At the r²SCAN+rVV10 level, the reaction O-B(NMe2)2* + H2O → O-B(NMe2)(OH)* + HNMe2 (co-reactant's ligand exchange; following O-H* + B(NMe2)3 → O-B(NMe2)2* + HNMe2; the grafted B is bonded to one O of the surface) on (101) surface of α-cristobalite SiO2 with 4.9 Q³ silanols per nm² (1.63 nm² cell) (remark: so low a frequency is only rough) shows a lower bound on the transition state's imaginary frequency of 140 cm-1.
At the r²SCAN+rVV10 level, the reaction AlMe2(OiPr) → AlMe(OiPr)* + Me* (dissociative adsorption) on clean monoclinic ZrO2(-111) (1.33 nm² cell) (remark: so low a frequency is only rough) shows a lower bound on the transition state's imaginary frequency of 165 cm-1.